Calculated properties

| formula | space group | functional | remark | largest atomic moment [μB] | magnetisation [T] | size of the spin polarisation at Fermi level [%] | lead of parallel spins over the best other order [meV per magnetic atom] |
|---|---|---|---|---|---|---|---|
| Zn3CoTe5 | P63/mmc, No. 194 | r²SCAN+rVV10 | the magnetic order is undecided | 1.32 | 0.07 | 4 | 0.0 |